Simulation summary

triclinic CuNbO3F (space group P-1) by hybrid DFT (HSE06) (remark: without scattering by spins) => κ_lat (a axis, 300 K, HSE06 BTE) 7.83 W/(m·K), lattice thermal conductivity κb at 300 K from HSE06 BTE calculations 5.24 W/(m·K), c-axis κl at T = 300 K obtained by solving the BTE at the HSE06 level 8.91 W/(m·K), orientation-averaged phonon thermal conductivity at 300 K excluding phonon-isotope scattering (BTE with the HSE06 hybrid functional) 7.52 W/(m·K), phonon thermal conductivity in the direction of highest conductivity at 300 K from HSE06 Boltzmann transport calculations 9.54 W/(m·K)
LiSrSb (space group Pnma) by hybrid DFT (HSE06) => κ_lat (a axis, 300 K, HSE06 BTE) 3.03 W/(m·K), lattice thermal conductivity κb at 300 K from HSE06 BTE calculations 3.97 W/(m·K), c-axis κl at T = 300 K obtained by solving the BTE at the HSE06 level 2.38 W/(m·K), κ-weighted median phonon MFP (HSE06, BTE, 300 K) 24.1 nm, orientation-averaged phonon thermal conductivity at 300 K excluding phonon-isotope scattering (BTE with the HSE06 hybrid functional) 3.16 W/(m·K), relative contribution of four-phonon processes to the scattering of heat-carrying modes at 300 K, from the Boltzmann transport equation with HSE06 19.0 %